At the r²SCAN+rVV10 level, Hf₀.₂₅Zr₀.₇₅O₂ with the monoclinic P21/c structure and 6.25% cationic substitution by Ti (unstressed, disorder represented by a single Zr₂₃Hf₇Ti₂O₆₄ quasirandom cell) shows an effective coordination number of oxygen of 3.4 and a d_mean(O), bond length of 2.128 Å.
According to r²SCAN, sodium substituting for aluminum (Na(Al)) in AlN (spin-polarized, total moment 2 μB at charge state 0 and 1 μB at charge state -1, not the lowest-energy structure but a metastable one at charge state -1) has a ΔQ in the one-dimensional configuration coordinate diagram (0/-1) of 0.94 amu^½ Å and a largest shift in atomic position between the relaxed 0 and -1 charge states of 0.09 Å.
According to r²SCAN ΔSCF on HSE06 geometries, an O atom (bonded to 1 H at 1.00 Å and 3 In at 2.23 to 2.33 Å; bonded to the added H; 5.8 Å into the amorphous In3GaZn2O8 from the interface) at an O vacancy with added 2 H (charge +4; 6.8 Å into the amorphous In3GaZn2O8 from the interface) in a stack of amorphous Al2O3 on amorphous In3GaZn2O8 (remark: atoms' shifts narrowly missed their lab check; one small model of the interface; includes a wider rearrangement of the stack; an unsure alignment; the passivant doesn't stay bonded at the defect; the defect has rebonded away from its first site) has an oxygen 1s binding energy minus its average over the interior of the amorphous In₃GaZn₂O₈ lacking the defect of 1.70 eV.
According to PBEsol ΔSCF on r²SCAN+rVV10 geometries, an N atom (bonded to 2 N, and to Co of the surface) of intact adsorbed benzotriazole on uncovered (0001) face of cobalt (areal coverage of 1.19 per square nanometer) (remark: not checked against measurements) has a core-level N 1s binding-energy shift (relative to N bonded to 2 N in gaseous benzotriazole, after adding the adsorbate-free surface's work function) of -1.49 eV.
According to HISS, palladium substituting for magnesium (Pd(Mg)) in MgO (M_tot = 1 μ_B at q = -1, M_tot = 0 μ_B at q = -2) (remark: such values missed their lab check) has an E_opt (vertical), electron photoionization to the conduction band from charge -2 of 2.60 eV and a vertical optical emission energy, defect to valence band, charge -2 before capture of 5.21 eV.
At the HSE06 (relaxed in HSE06) + transition-state theory with r²SCAN prefactors level, H interstitial in amorphous Ga-Zn-O (Ga:Zn = 1:2) (156-atom supercell, sample 6) (remark: a learned potential made the glass; the activation energy is too high, to judge by measurements) shows a base-10 logarithm of the defect diffusivity in cm²/s at 100 °C, Fermi energy at the conduction band edge, with trapping at charge -1 of -15.2, a base-10 logarithm of the defect diffusivity in cm²/s at 200 °C, Fermi energy at the conduction band edge, with trapping at charge -1 of -12.3, a base-10 logarithm of the defect diffusivity in cm²/s at 300 °C, Fermi energy at the conduction band edge, with trapping at charge -1 of -10.4 and a base-10 logarithm of the defect diffusivity in cm²/s at 400 °C, Fermi energy at the conduction band edge, with trapping at charge -1 of -9.1.
At the r²SCAN + Boltzmann transport with a constant mean free path level, orthorhombic La₃Rh₄Ge₄ [Immm, no. 71] (r²SCAN geometry, a < b < c setting) (remark: this method missed its lab check; so anisotropic that a polycrystal's value can lie far from the mean) shows a 295 K ordinary Hall coeff. (low field, B along a, − for electrons, + for holes) of 9.04 ×10⁻¹⁰ m³/C, an ordinary low-field Hall coefficient R_H for B ∥ b at 295 K (negative for electrons) of 0.099 ×10⁻¹⁰ m³/C, an ordinary Hall resistivity per unit field ρ_H/B at 295 K for weak B along c (negative for electron-like conduction) of -3.67 ×10⁻¹⁰ m³/C and a directionally averaged low-field Hall coefficient R_0 at T = 295 K of 1.82 ×10⁻¹⁰ m³/C.
At the DD-PBE0 on HSE06 geometries level, gold at an interstitial site (Auᵢ) in 4H-SiC (4H polytype, charge +2, spin 1/2, about Cs symmetry, nucleus: Si with 4 C at 1.84 to 1.89 Å, 1.84 Å from the atom with the most spin, mean of 2 alike) shows an atomic spin population (Voronoi partitioning) of 0.007 electrons.
According to B3LYP-D4/C-PCM, the aqueous oxidation of the Si-Si bond of SiH2-Si on an edge of a ten-atom cage cut from silicon and capped with H, as on a (100) face (a cluster model of silicon) by ClO⁻ (3 further explicit waters, etchant at 1 mol/L, multistep oxidation) (remark: this method missed its lab check; only the oxidant's O transfer was searched, and its Cl transfer may be much faster) has a ΔG at 25 °C from the lower to the upper of the two points defining the ωB97M-V barrier of 58.6 kJ/mol.
According to r²SCAN, Au on Al's site in InAl3As4 [P-43m] (an ordered alloy) has a nearest-neighbour Au–As distance, charge state +1 of 2.52 Å, a gold displacement from the lattice site in the +1 charge state of 0.08 Å, a nearest-neighbour Au–As distance, charge state -1 of 2.54 Å, a gold displacement from the lattice site in the -1 charge state of 0.01 Å, a nearest-neighbour Au–As distance, charge state -2 of 2.53 Å and a gold displacement from the lattice site in the -2 charge state of 0.03 Å.
According to r²SCAN+rVV10, polar orthorhombic (Pca21) HfO2 with La on 6.25% of the cation sites and Ta on 6.25% of the cation sites ((001) film at -2% biaxial strain, one quasi-random Hf28La2Ta2O64 cell, uniform polarization reversal with oxygen crossing the cation planes, through Pbcm) has a volume per cation site at the transition state of 32.70 Å3 and a theoretical bandgap energy (at the transition state) of 4.06 eV.
At the r²SCAN on r²SCAN+rVV10 geometries level, a surface Si atom (bonded to 4 Ni and Si, and to Si of the adsorbate; 0.2 Å above the adsorbate-free surface's top heavy atom; one of 2 alike) beside intact adsorbed SiF2 on clean NiSi(010) (Pnma setting, b the shortest axis) (areal coverage of 0.89 per square nanometer) (remark: the thin slab distorts; the surface is metastable, as it has a lower form; at best metastable, as a reacted form is lower) shows a Si Bader charge (ground state) of 0.22 e and a QTAIM charge of Si in the presence of the core hole, including the hole's charge of -0.78 e.